First-principles data

bare TiN(100), H2 adsorbed on a full inhibitor layer of butyltrihydroxysilane (bound by Si(nBu)(OH)3 → SiC4H11O3* + ½ H2; 5.6 per nm²), 1.78 nm² cell, gas at 10 Pa
functional: transition-state theory on rev-vdW-DF2//r²SCAN+rVV10
remark: r2SCAN+rVV10 missed its lab check on layers' densities and losses
log10 of the fractional coverage of physisorbed or chemisorbed intact molecules in equilibrium with the gas at 250 °C, not counting reactions: -6.7

clean (110) facet of W, dimethylbis(methylcyclopentadienyl)hafnium adsorbed on a full inhibitor layer of bis(dimethylamino)dimethylsilane (bound by SiMe2(NMe2)2 → SiC4H12N* + C2H6N*; 1.3 per nm²), in-plane cell area 1.48 nm²
functional: r²SCAN+rVV10
shortest intermolecular H···H contact (molecule to inhibitor): 2.16 Å
precursor Hf height relative to the top of the undisturbed layer (highest heavy atom): 3.4 Å
Q_Bader(adsorbate): -0.02 e

bare Ru(0001), tricarbonyl(trimethylenemethane)ruthenium adsorbed on a full inhibitor layer of acetone (bound by acetone → C3H5O* + ½ H2; 4.4 per nm²), 1.57 nm² cell, gas at 10 Pa
functional: transition-state theory on optB88-vdW//r²SCAN+rVV10
remark: not checked against measurements; it binds more strongly between the inhibitors; rates may be too high at low temperature; with estimated vibrations
log10 of the fractional coverage of physisorbed or chemisorbed intact molecules in equilibrium with the gas at 250 °C, not counting reactions: -6.3

amorphous HfO2 with 6.7 OH per 100 Å² of surface, trimethylgallium adsorbed on a full inhibitor layer of butanethiol (bound by BuSH + OH* → C4H9S* + H2O; 3.3 per nm²), in-plane cell area 1.19 nm²
functional: r²SCAN+rVV10
remark: one patch of a glass that a learned potential made
minimum Ga(molecule)–S(inhibitor) distance: 2.52 Å
precursor Ga height relative to the top of the undisturbed layer (highest heavy atom): -1.4 Å
Q_Bader(adsorbate): -0.11 e

OCH3-covered SiO2(101) in the α-cristobalite phase with an areal density of 4.9 OCH3/nm², reaction MoCl5 → MoCl4* + Cl* (opening one of the surface's Si-O bonds), in-plane cell area 1.63 nm²
functional: r²SCAN+rVV10
remark: this method missed its lab check on barriers; a lower path may exist
transition-state energy relative to the adsorbed state: 2.95 eV
transition-state level, with the zero of energy at the separated reactants: 2.13 eV

clean (111) facet of Cu, reaction [C4H9S]* + Si(OH)(OtBu)3 → OH* + [C4H9S]Si(OtBu)3 (Si(OH)(OtBu)3 = tris(tert-butoxy)(hydroxy)silane) at a full inhibitor layer of butanethiol (bound by BuSH → C4H9S* + ½ H2; 6.1 per nm²), less one molecule per cell,, in-plane cell area 1.48 nm²
functional: rev-vdW-DF2//r²SCAN+rVV10
remark: not checked against measurements; a surface atom is drawn up, over an unknown barrier; an inhibitor lifts off the surface, over an unknown barrier; from a constrained structure, not a true saddle
transition-state level, with the zero of energy at the separated reactants: 3.29 eV
transition-state energy relative to the adsorbed state: 3.84 eV

amorphous Al2O3 with 7.2 OH per 100 Å² of surface, diethylzinc adsorbed on a full inhibitor layer of aniline (bound by aniline + OH* → C6H6N* + H2O; 4.5 per nm²), 10 Pa gas pressure, 1.11 nm² cell
functional: transition-state theory on HSE06-D3(BJ)//r²SCAN+rVV10
remark: not checked against measurements; one patch of a glass that a learned potential made; the slab has a lower form; with estimated vibrations
log10 of the fractional coverage of physisorbed or chemisorbed intact molecules in equilibrium with the gas at 250 °C, not counting reactions: -8.9